{"compound": "amorphous indium gallium zinc oxide with an atomic ratio of In:Ga:Zn = 3:2:1", "system": "O atom (bonded to 3 In and 1 Zn; 2.95 Å from the defect) at an O vacancy (charge +2; the missing O was bonded to 1 In and 2 Ga; nearest metals Ga at 1.7 Å, In at 2.4 Å, Ga at 2.9 Å, Ga at 3.0 Å and In at 3.4 Å)", "method": "DFT-r2SCAN", "remark": "such values missed their lab check; a learned potential made the glass; includes a lasting rearrangement of the glass", "¹⁷O NMR quadrupolar coupling parameter C_Q [MHz]": -1.91, "quadrupolar asymmetry parameter η_Q": 0.87}
{"compound": "amorphous indium gallium zinc oxide with an atomic ratio of In:Ga:Zn = 4:1:1", "system": "In atom (bonded to 6 O; 2.42 Å from the defect) at an O vacancy with one H 4.2 Å away (charge -1; as H on metal; the missing O was bonded to 1 In and 2 Ga; the metals nearest to the vacant site are Zn at 1.7 Å, In at 1.8 Å, In at 2.3 Å, In at 2.4 Å and Ga at 3.5 Å)", "method": "HSE06 on r2SCAN geometries", "remark": "such values missed their lab check, which had only other elements; a learned potential made the glass; metals trap two of the electrons, and in HSE06 such forms are almost never as stable as charge +1", "C_Q(¹¹⁵In) [MHz]": 129}
{"compound": "OH/H-terminated Si0.5Ge0.5(100) (OH on Si and H on Ge of each dimer, alternating sides along the row)", "system": "N atom (in F2N; bonded to 2 F, and to Ge of the surface) of reacted NF3 (split into F2N (on Ge) and F (on Si)), 0.82 nm⁻² coverage", "method": "r2SCAN on r2SCAN+rVV10 geometries", "remark": "one random arrangement of the alloy; other products may be lower; less sure, as electrons probably drifted into a level that the hole pulls down", "Bader charge on N in the core-hole state, including the charge of the hole [e]": 0.06, "Bader electrons gained by the adsorbate upon core-hole creation (overestimates the charge transfer)": 0.62}
{"compound": "HF-adsorbed fluorinated m-HfO2(-111) (rearranged, with surface F, 6.1 HF/nm²)", "system": "removal of one surface atom as H2O(g), 1.31 nm² surface cell", "method": "rev-vdW-DF2//r2SCAN+rVV10", "remark": "not checked against measurements; a rebuilt layer, which a real surface needn't reach; an upper bound", "removal energy at the easiest site found, with any ligands taken from the surface [eV]": 1.22}
{"compound": "distorted cubic TaN(100) without adsorbates", "system": "C atom (bonded to 3 H and C; one of 4 alike) of intact adsorbed SiH3(NiPr2), 0.65 nm⁻² coverage", "method": "RPBE ΔSCF on r2SCAN+rVV10 geometries", "remark": "its lab check passed, but had no case like this; the thin slab distorts; the surface is metastable, as it has a lower form; the slab is probably too thin, so it may be 0.4 eV off; at best metastable, as a reacted form is lower; the hole is probably overscreened in this small cell", "binding energy of the C 1s photoemission line (zero at the Fermi level, calibrated using one measured line) [eV]": 285.64}
{"compound": "the reactant complex of the gas-phase ligand exchange IrHF5 + SiH4 → IrH2F4 + SiH3F", "system": "quartet", "method": "ωB97X-D3(BJ)", "r_Si–F (bond formed during the reaction) [Å]": 3.25, "Si-F Mayer bond order (bond formed by the reaction)": 0.00}
{"compound": "gaseous NiOBr", "system": "name: bromooxonickel", "method": "G0W0@ωB97X-D3(BJ)//ωB97X-D3(BJ)", "remark": "not checked against measurements", "binding energy of occupied level 1, counted from the highest, with levels of like energy grouped [eV]": 10.6, "binding energy of occupied level 2, counted from the highest, with levels of like energy grouped [eV]": 10.7, "binding energy of occupied level 3, counted from the highest, with levels of like energy grouped [eV]": 10.8, "binding energy of occupied level 4, counted from the highest, with levels of like energy grouped [eV]": 11.9, "binding energy of occupied level 5, counted from the highest, with levels of like energy grouped [eV]": 11.9, "binding energy of occupied level 6, counted from the highest, with levels of like energy grouped [eV]": 12.0}
{"compound": "F at the coincidence interface of Ru(0001) with Ti(0001)", "system": "one solute atom per 1.01 nm², matched at 16:13 surface cells, rotated by 13.9°, Ti strained by 2.2% and 2.2%", "method": "RPBE", "remark": "not checked against measurements; an idealized interface, with no sites tried inside the Ti; a lower structure may exist; a lower, rearranged form isn't counted", "lowest segregation energy, referenced to a substitutional site in bulk Ru (negative values favour segregation) [eV]": -5.09}
{"compound": "the gas-phase abstraction Cu(Me-amd) + NH2 → Cu(CH3NC(CH2)NCH3) + NH3", "system": "Me-amd: N,N'-dimethylacetamidinate", "method": "ωB97M-V//ωB97X-D3(BJ)", "Eckart tunneling correction factor for the highest transition state at 100 °C": 1, "Eckart tunneling correction factor for the highest transition state at 200 °C": 1, "Eckart tunneling correction factor for the highest transition state at 300 °C": 1, "Eckart tunneling correction factor for the highest transition state at 400 °C": 1}
{"compound": "reaction Rh(C2H4)2(acac)* → Rh(C2H4)2* + acac* on Rh(211) precovered with 11.2 B per nm²", "system": "1.78 nm² cell, acac: acetylacetonate", "method": "RPBE//rev-vdW-DF2", "remark": "it binds differently on the clean surface", "ΔΔE_TS (covered − clean, each vs. gas phase) [eV]": 0.25}
{"compound": "zinc-blende GaP", "space_group": "F-43m, #216", "system": "nitrogen-oxygen pair (N_P–O_P), charge 0, spin 1/2, about Cs symmetry, nucleus: Ga with 1 N at 2.05 Å and 2 P at 2.43 Å, with the most spin", "method": "r2SCAN on HSE06 geometries", "remark": "the isotropic part lacks core polarization; in a test radical the isotropic part was over 25% off the all-electron value", "isotropic hyperfine parameter a(⁶⁹Ga) [MHz]": 2251, "axial hyperfine coupling constant b of ⁶⁹Ga (with A∥ = a + 2b) [MHz]": 77.7}
{"compound": "dissociation of adsorbed (CH3)2NNH2 to adsorbed CH3N(CH2)NH2 and H on Ru(0001) with 2.5 preadsorbed acetylacetonate ligands per nm²", "system": "1.59 nm² cell, acac: acetylacetonate", "method": "rev-vdW-DF2", "remark": "this method missed its lab check on clean surfaces' barriers; the clean surface's cell may differ in width", "ΔΔE_TS (covered − clean, each vs. gas phase) [eV]": 0.64}
{"compound": "the reaction Ni(CH2CHCH2)(Cp)* → Ni(cyclo[CCHCHCHCH])(CH2CHCH2)* + H* on Al/Ni-terminated NiAl(110) precovered with 3.0 (Cp) per nm²", "system": "1.64 nm² cell", "method": "harmonic transition-state theory on rev-vdW-DF2", "remark": "this method missed its lab check on clean surfaces' barriers; may be too fast, as any rise to the separated fragments isn't counted", "base-10 logarithm of the forward reaction rate constant in s⁻¹ at 200 °C": -4.2, "base-10 logarithm of the forward reaction rate constant in s⁻¹ at 300 °C": -1.4, "base-10 logarithm of the forward reaction rate constant in s⁻¹ at 400 °C": 0.6, "log10 of the probability of reaction per impinging gas molecule at 300 °C, provided the layer does not block it": -14.3}
{"compound": "layered hexagonal (held flat) AlN with Zn on 16.7% of the cation sites and Si on 16.7% of the cation sites", "system": "clamped to the wurtzite phase's (0001) plane at +3% biaxial strain, one quasi-random Al32Zn8Si8N48 cell", "method": "r2SCAN+rVV10", "remark": "not checked against measurements", "lattice parameter a [Å]": 3.191, "lattice constant c [Å]": 4.354}
{"compound": "interstitial O near the interface of SiO2 on 4H-SiC(1-100)", "system": "0.0 Å into the 4H-SiC from interface 2, bonded to 1 C + 1 Si at charge +1, bonded to 2 Si at charge -2", "method": "DFT-HSE06", "remark": "one site in one model; this method missed its lab check", "C-13 Fermi-contact coupling constant of the atom with the highest spin density, charge state +1 [MHz]": 26.9}
{"compound": "single In adatom on Si(100)-(2×1), with one OH and one H on each dimer, and every OH on the same side of the row", "method": "transition-state theory on r2SCAN+rVV10", "remark": "this method missed its lab check on barriers; the search for paths was incomplete; may depend on the cell and k-mesh", "hopping rate per path in the easiest direction at 25 °C [s⁻¹]": 160, "hopping rate per path in the easiest direction at 100 °C [s⁻¹]": 16000, "hopping rate per path in the easiest direction at 250 °C [s⁻¹]": 3e+06, "hopping rate per path in the easiest direction at 400 °C [s⁻¹]": 5.6e+07}